{"compound": "Ge-doped polar orthorhombic (Pca2_1) ZrO2 with Ge on 3.12% of the cation sites and uncompensated vacancies on 1.56% of the O sites", "system": "fully relaxed, single Zr31GeO63 SQS", "method": "PBEsol", "remark": "not checked against measurements", "average clamped static dielectric constant": 27.9, "one third of the trace of the optical dielectric tensor": 5.57, "εa at fixed strain (static, long axis)": 26.0, "ε22(0), electronic plus ionic, at fixed strain": 28.7, "εc at fixed strain (static, polar axis)": 28.9}
{"compound": "monoclinic (P21/c) Hf0.5Zr0.5O2 with Sc on 6.25% of the cation sites and compensating vacancies on 1.56% of the O sites", "system": "clamped to the polar phase's (111) plane at -1% biaxial strain, in its own lowest orientation, one quasi-random Hf15Zr15Sc2O63 cell", "method": "PBEsol", "remark": "not checked against measurements; the monoclinic phase is strongly distorted", "average clamped static dielectric constant": 23.0, "εr,⊥ (static, clamped), long axis ~55° and twofold axis ~55° to the film's normal, normal within its acute angle": 22.3, "one third of the trace of the optical dielectric tensor": 5.09, "ε_min^S (static, smallest principal value)": 17.0, "second-largest principal static permittivity at constant strain": 22.6, "largest principal static dielectric constant at fixed strain": 29.6}
{"compound": "monoclinic (P21/c) Hf0.5Zr0.5O2 with Sr on 3.12% of the cation sites and compensating vacancies on 1.56% of the O sites", "system": "clamped to the polar phase's (001) plane at +2% biaxial strain, in its own lowest orientation, one quasi-random Zr16Hf15SrO63 cell", "method": "r2SCAN", "remark": "not checked against measurements", "average clamped static dielectric constant": 19.0, "clamped static ε⊥ with the long axis and the twofold axis in-plane": 21.3, "one third of the trace of the optical dielectric tensor": 4.63, "ε_min^S (static, smallest principal value)": 16.1, "second-largest principal static permittivity at constant strain": 19.6, "largest principal static dielectric constant at fixed strain": 21.4}
{"compound": "t-phase HfO2 (P42/nmc) with 3.12% Mg (cation-site basis) and 1.56% compensating O vacancies (O-site basis)", "system": "in-plane cell vectors of the polar phase's (111) plane scaled by +1% biaxial strain, own orientation of lowest energy, one special quasi-random Hf31MgO63 cell", "method": "PBEsol", "remark": "the same calculation in r2SCAN+rVV10 missed its lab check; the tetragonal cell is distorted, and is tetragonal only on average", "average clamped static dielectric constant": 35.1, "clamped static out-of-plane κ for a fourfold axis about 55° to the film normal": 36.2, "ε_min^S (static, smallest principal value)": 20.7, "second-largest principal static permittivity at constant strain": 35.7, "largest principal static dielectric constant at fixed strain": 48.9}
{"compound": "Hf0.5Zr0.5O2:Cr (6.25 cat%) in the monoclinic P21/c phase with compensating V_O on 1.56% of sites", "system": "fully relaxed, single Hf15Zr15Cr2O63 SQS", "method": "HSE06", "average clamped static dielectric constant": 17.8, "ε_min^S (static, smallest principal value)": 15.2, "second-largest principal static permittivity at constant strain": 18.3, "largest principal static dielectric constant at fixed strain": 19.9}
{"compound": "monoclinic HfO2 (P21/c) alloyed with Ce at 6.25% of the metal sites", "system": "in-plane cell vectors of the polar phase's (111) plane scaled by +2% biaxial strain, own orientation of lowest energy, one special quasi-random Hf30Ce2O64 cell", "method": "LDA", "remark": "not checked against measurements", "average clamped static dielectric constant": 19.6, "clamped out-of-plane static dielectric constant, long axis tilted ~55° and 2-fold axis ~55° from the film normal, the normal lying within the obtuse angle": 20.3, "one third of the trace of the optical dielectric tensor": 5.32, "ε_min^S (static, smallest principal value)": 16.7, "second-largest principal static permittivity at constant strain": 20.5, "largest principal static dielectric constant at fixed strain": 21.5}
{"compound": "monoclinic (P21/c) Hf0.5Zr0.5O2 with Si on 18.8% of the cation sites", "system": "stress-free, one quasi-random Hf13Zr13Si6O64 cell", "method": "r2SCAN", "remark": "the monoclinic phase is strongly distorted", "average clamped static dielectric constant": 18.5, "ε_min^S (static, smallest principal value)": 16.3, "second-largest principal static permittivity at constant strain": 18.6, "largest principal static dielectric constant at fixed strain": 20.7}
{"compound": "polar orthorhombic (Pca21) HfO2 with Ti on 6.25% of the cation sites", "system": "(111) film at -1% biaxial strain, one quasi-random Hf30Ti2O64 cell", "method": "LDA", "remark": "not checked against measurements", "average clamped static dielectric constant": 21.9, "static dielectric constant perpendicular to the film plane at constant strain": 22.8, "one third of the trace of the optical dielectric tensor": 5.33, "εa at fixed strain (static, long axis)": 19.8, "ε22(0), electronic plus ionic, at fixed strain": 24.4, "εc at fixed strain (static, polar axis)": 21.5}
{"compound": "yttrium- and germanium-doped Pca2_1 Hf0.5Zr0.5O2 with the two dopants on 6.25% and 3.12% of the cation sites respectively and 1.56% of the O sites vacant for charge compensation", "system": "fully relaxed, single Zr15Hf14Y2GeO63 SQS", "method": "PBEsol", "average clamped static dielectric constant": 25.8, "εa at fixed strain (static, long axis)": 21.8, "ε22(0), electronic plus ionic, at fixed strain": 27.0, "εc at fixed strain (static, polar axis)": 28.6}
{"compound": "tetragonal P42/nmc ZrO2 with Sc and Nb substituting 3.12% and 3.12% of the cations, respectively", "system": "fully relaxed, single Zr30ScNbO64 SQS", "method": "PBEsol", "remark": "the same calculation in r2SCAN+rVV10 missed its lab check", "average clamped static dielectric constant": 54.0, "ε_min^S (static, smallest principal value)": 20.0, "second-largest principal static permittivity at constant strain": 70.4, "largest principal static dielectric constant at fixed strain": 71.6}
{"compound": "polar orthorhombic (Pca21) Hf0.5Zr0.5O2 with Ti on 12.5% of the cation sites", "system": "(001) film at +2% biaxial strain, one quasi-random Hf14Zr14Ti4O64 cell", "method": "r²SCAN+rVV10", "remark": "not checked against measurements", "average clamped static dielectric constant": 35.0, "static dielectric constant perpendicular to the film plane at constant strain": 39.2, "one third of the trace of the optical dielectric tensor": 5.08, "εa at fixed strain (static, long axis)": 24.0, "ε22(0), electronic plus ionic, at fixed strain": 41.7, "εc at fixed strain (static, polar axis)": 39.2}
{"compound": "3.12 cat.% La + 3.12 cat.% Al co-doped tetragonal Hf0.5Zr0.5O2 (P42/nmc) with compensating O vacancies on 1.56% of O sites", "system": "fully relaxed, single Hf15Zr15LaAlO63 SQS", "method": "PBEsol", "remark": "the same calculation in r2SCAN+rVV10 missed its lab check; the tetragonal cell is distorted, and is tetragonal only on average; the cell is held, and may deform if free", "average clamped static dielectric constant": 32.6, "ε_min^S (static, smallest principal value)": 27.1, "second-largest principal static permittivity at constant strain": 30.4, "largest principal static dielectric constant at fixed strain": 40.1}
{"compound": "t-phase ZrO2 (P42/nmc) with 6.25% Cd (cation-site basis) and 3.12% compensating O vacancies (O-site basis)", "system": "fully relaxed, single Zr30Cd2O62 SQS", "method": "r²SCAN+rVV10", "remark": "this method missed its lab check", "average clamped static dielectric constant": 45.3, "ε_min^S (static, smallest principal value)": 22.1, "second-largest principal static permittivity at constant strain": 49.7, "largest principal static dielectric constant at fixed strain": 64.0}
{"compound": "polar orthorhombic (Pca21) Hf0.75Zr0.25O2 with Sc on 6.25% of the cation sites and compensating vacancies on 1.56% of the O sites", "system": "stress-free, one quasi-random Hf23Zr7Sc2O63 cell", "method": "r2SCAN", "average clamped static dielectric constant": 22.3, "εa at fixed strain (static, long axis)": 19.6, "ε22(0), electronic plus ionic, at fixed strain": 23.8, "εc at fixed strain (static, polar axis)": 23.6}
{"compound": "monoclinic Hf0.5Zr0.5O2 (P21/c) alloyed with Ti at 6.25% of the metal sites", "system": "in-plane cell vectors of the polar phase's (111) plane scaled by 0% biaxial strain, own orientation of lowest energy, one special quasi-random Hf15Zr15Ti2O64 cell", "method": "r²SCAN+rVV10", "remark": "not checked against measurements; the monoclinic phase is strongly distorted", "average clamped static dielectric constant": 26.1, "εr,⊥ (static, clamped), long axis ~55° and twofold axis ~55° to the film's normal, normal within its acute angle": 22.1, "one third of the trace of the optical dielectric tensor": 4.81, "ε_min^S (static, smallest principal value)": 16.8, "second-largest principal static permittivity at constant strain": 24.9, "largest principal static dielectric constant at fixed strain": 36.7}
{"compound": "anatase TiO2 co-doped with 2 Mg and 4 Ta on Ti sites per 12 formula units", "system": "lowest-energy configuration in the search, zero-stress geometry, symmetry P-1, a ≤ b along the parent anatase axes, single-domain crystal at constant strain, 0 K", "method": "LDA", "remark": "the same calculation in r2SCAN+rVV10 missed its lab check", "mean static relative permittivity": 31.4, "static relative permittivity along the a axis": 40.4, "static dielectric constant along b": 34.9, "static dielectric constant along c": 19.0}
{"compound": "Y-doped polar orthorhombic (Pca2_1) ZrO2 with Y on 6.25% of cation sites, compensating vacancies on 1.56% and uncompensated vacancies on 1.56% of the O sites", "system": "fully relaxed, single Zr30Y2O62 SQS", "method": "PBEsol", "remark": "not checked against measurements", "average clamped static dielectric constant": 27.4, "one third of the trace of the optical dielectric tensor": 5.68, "εa at fixed strain (static, long axis)": 22.6, "ε22(0), electronic plus ionic, at fixed strain": 28.6, "εc at fixed strain (static, polar axis)": 30.8}
{"compound": "m-phase ZrO2 (P21/c) containing yttrium at 6.25% and niobium at 6.25% of all cations", "system": "fully relaxed, single Zr28Y2Nb2O64 SQS", "method": "HSE06", "average clamped static dielectric constant": 20.2, "ε_min^S (static, smallest principal value)": 16.6, "second-largest principal static permittivity at constant strain": 21.1, "largest principal static dielectric constant at fixed strain": 22.8}
{"compound": "polar orthorhombic (Pca21) HfO2 with Y on 12.5% of the cation sites, Ti on 6.25% of the cation sites and compensating vacancies on 3.12% of the O sites", "system": "stress-free, one quasi-random Hf26Y4Ti2O62 cell", "method": "r²SCAN+rVV10", "remark": "the polar phase is strongly distorted", "average clamped static dielectric constant": 23.0, "εa at fixed strain (static, long axis)": 19.8, "ε22(0), electronic plus ionic, at fixed strain": 23.7, "εc at fixed strain (static, polar axis)": 25.5}
{"compound": "perovskite-phase SrTiO3 with Ge occupying 1 of the Ti sites in 4 formula units", "system": "fully relaxed, space group P4/m, pseudocubic a ≤ b ≤ c, single-domain response at constant strain, 0 K", "method": "LDA", "remark": "the same calculation in r2SCAN+rVV10 missed its lab check; omits the quantum motion that keeps real SrTiO3 non-polar", "mean static relative permittivity": 107, "static relative permittivity along the a axis": 119, "static dielectric constant along b": 119, "static dielectric constant along c": 82.4}
{"compound": "ZrO2:Ca (3.12 cat%) in the monoclinic P21/c phase with compensating V_O on 1.56% of sites", "system": "in-plane cell vectors of the polar phase's (001) plane scaled by +1% biaxial strain, own orientation of lowest energy, one special quasi-random Zr31CaO63 cell", "method": "r²SCAN+rVV10", "remark": "not checked against measurements", "average clamped static dielectric constant": 20.3, "static permittivity normal to the film at fixed strain, with its long axis along the film's normal and its twofold axis in the film's plane": 16.8, "one third of the trace of the optical dielectric tensor": 4.84, "ε_min^S (static, smallest principal value)": 16.5, "second-largest principal static permittivity at constant strain": 21.9, "largest principal static dielectric constant at fixed strain": 22.4}
{"compound": "12.5 cat.% Gd + 6.25 cat.% Ge co-doped tetragonal ZrO2 (P42/nmc) with compensating O vacancies on 3.12% of O sites", "system": "fully relaxed, single Zr26Gd4Ge2O62 SQS", "method": "LDA", "remark": "the same calculation in r2SCAN+rVV10 missed its lab check", "average clamped static dielectric constant": 30.2, "ε_min^S (static, smallest principal value)": 26.0, "second-largest principal static permittivity at constant strain": 28.9, "largest principal static dielectric constant at fixed strain": 35.8}
{"compound": "t-phase HfO2 (P42/nmc) with 9.38% Pb (cation-site basis) and 4.69% compensating O vacancies (O-site basis)", "system": "fully relaxed, single Hf29Pb3O61 SQS", "method": "r2SCAN", "remark": "the same calculation in r2SCAN+rVV10 missed its lab check; the tetragonal cell is distorted, and is tetragonal only on average", "average clamped static dielectric constant": 28.6, "ε_min^S (static, smallest principal value)": 23.9, "second-largest principal static permittivity at constant strain": 29.4, "largest principal static dielectric constant at fixed strain": 32.6}
{"compound": "monoclinic (P21/c) HfO2 with Ta on 3.12% of the cation sites and N on 1.56% of the anion sites", "system": "stress-free, one quasi-random Hf31TaO63N cell", "method": "HSE06", "average clamped static dielectric constant": 17.3, "ε_min^S (static, smallest principal value)": 14.4, "second-largest principal static permittivity at constant strain": 18.0, "largest principal static dielectric constant at fixed strain": 19.5}
{"compound": "HfO2 (monoclinic, P21/c)", "system": "in-plane lattice fixed to the polar phase's (101) plane at -3% biaxial strain, most stable orientation of this phase", "method": "LDA", "remark": "not checked against measurements; the monoclinic phase is strongly distorted", "average clamped static dielectric constant": 21.9, "static permittivity normal to the film (at fixed strain, with its long axis at about 45° to the film's normal, its twofold axis in the film's plane and the normal within its acute angle)": 19.1, "one third of the trace of the optical dielectric tensor": 4.98, "ε_min^S (static, smallest principal value)": 15.8, "second-largest principal static permittivity at constant strain": 19.4, "largest principal static dielectric constant at fixed strain": 30.6}
{"compound": "Hf0.5Zr0.5O2:Sm (18.8 cat%) in the monoclinic P21/c phase with compensating V_O on 4.69% of sites", "system": "fully relaxed, single Hf13Zr13Sm6O61 SQS", "method": "HSE06", "average clamped static dielectric constant": 18.1, "ε_min^S (static, smallest principal value)": 16.0, "second-largest principal static permittivity at constant strain": 18.6, "largest principal static dielectric constant at fixed strain": 19.5}
{"compound": "t-phase ZrO2 (space group P42/nmc) with 6.25 cation% Si", "system": "in-plane cell vectors of the polar phase's (111) plane scaled by 0% biaxial strain, own orientation of lowest energy, one special quasi-random Zr30Si2O64 cell", "method": "PBEsol", "remark": "the same calculation in r2SCAN+rVV10 missed its lab check; functionals disagree widely", "average clamped static dielectric constant": 53.3, "clamped static out-of-plane κ for a fourfold axis about 55° to the film normal": 37.8, "ε_min^S (static, smallest principal value)": 20.8, "second-largest principal static permittivity at constant strain": 45.4, "largest principal static dielectric constant at fixed strain": 93.8}
{"compound": "polar o-Hf0.5Zr0.5O2 with 12.5% of the cations replaced by Ga and 3.12% of the O sites left vacant as compensation", "system": "(111) film, equibiaxial strain 0%, one SQS realization, cell contents Hf14Zr14Ga4O62", "method": "r2SCAN", "remark": "not checked against measurements; the polar phase is strongly distorted", "average clamped static dielectric constant": 24.4, "static dielectric constant perpendicular to the film plane at constant strain": 26.2, "one third of the trace of the optical dielectric tensor": 4.70, "εa at fixed strain (static, long axis)": 20.1, "ε22(0), electronic plus ionic, at fixed strain": 25.1, "εc at fixed strain (static, polar axis)": 28.2}
{"compound": "m-phase ZrO2 (P21/c) containing yttrium at 12.5% and tungsten at 6.25% of all cations", "system": "fully relaxed, single Zr26Y4W2O64 SQS", "method": "PBEsol", "average clamped static dielectric constant": 21.7, "ε_min^S (static, smallest principal value)": 17.3, "second-largest principal static permittivity at constant strain": 22.8, "largest principal static dielectric constant at fixed strain": 25.0}
{"compound": "Ca2TiO4 (Ruddlesden-Popper)", "system": "film with +2% biaxial strain in the (001) plane, P42/ncm symmetry, ideal Ruddlesden-Popper frame with a ≤ b, single-domain state at constant strain and 0 K", "method": "LDA", "remark": "the same calculation in r2SCAN+rVV10 missed its lab check", "mean static relative permittivity": 66.9, "out-of-plane static κ": 17.4, "static relative permittivity along the a axis": 91.7, "static dielectric constant along b": 91.7, "static dielectric constant along c": 17.4}
{"compound": "Ti-alloyed polar Pca2₁ ZrO2 with Ti on 6.25% of cation sites", "system": "(111) film, equibiaxial strain +1%, one SQS realization, cell contents Zr30Ti2O64", "method": "LDA", "remark": "not checked against measurements", "average clamped static dielectric constant": 28.3, "static dielectric constant perpendicular to the film plane at constant strain": 26.9, "one third of the trace of the optical dielectric tensor": 5.63, "εa at fixed strain (static, long axis)": 23.4, "ε22(0), electronic plus ionic, at fixed strain": 31.2, "εc at fixed strain (static, polar axis)": 30.4}
{"compound": "t-phase ZrO2 (P42/nmc) with 3.12% Ba (cation-site basis) and 1.56% compensating O vacancies (O-site basis)", "system": "fully relaxed, single Zr31BaO63 SQS", "method": "LDA", "remark": "the same calculation in r2SCAN+rVV10 missed its lab check; the cell is held, and may deform if free; linear only in small fields; functionals disagree widely", "average clamped static dielectric constant": 50.3, "ε_min^S (static, smallest principal value)": 23.1, "second-largest principal static permittivity at constant strain": 60.2, "largest principal static dielectric constant at fixed strain": 67.6}